[r2SCAN] low-density a-InGaZnO4 (ρ = 5.24 g/cm³), O atom (neighbours In at 2.12 Å (which has 4 O), In at 2.15 Å (5 O), Zn at 2.15 Å (4 O); 2.22 Å from the defect) at an O vacancy (charge +2; the missing O was bonded to 1 In, 1 Ga and 1 Zn; nearest metals In at 1.8 Å, Zn at 2.1 Å, Ga at 2.5 Å, Zn at 2.8 Å and Zn at 3.1 Å) (remark: such values missed their lab check; a learned potential made the glass; includes a lasting rearrangement of the glass; the sign means little, as η is near 1): NQCC C_Q for ¹⁷O = -4.74 MHz, EFG asymmetry parameter η = 0.89